Calculated properties

formula, space group, system, functional, remark, result
FO4PZr, "C2/c, monoclinic", self-localized hole, r2SCAN, -, polaron self-trapping energy 0.98 eV; level energy relative to the VBM (E − E_VBM) 2.55 eV; lattice deformation energy 1.57 eV; hopping energy barrier E_hop 0.19 eV
Ga3AlN4, Pm, self-trapped hole, r2SCAN, no self-trapped carrier was found, polaron self-trapping energy 0.00 eV
C6H5Cl2NaO4S, "P2_1/c, monoclinic", self-localized electron, r²SCAN+rVV10, -, polaron self-trapping energy 0.39 eV; Ec − Et 0.94 eV; lattice deformation energy 0.55 eV; hopping energy barrier E_hop 0.09 eV
Ruddlesden–Popper Nd2O5S2Ti2, -, self-localized electron, r2SCAN, no self-trapped carrier was found, polaron self-trapping energy 0.00 eV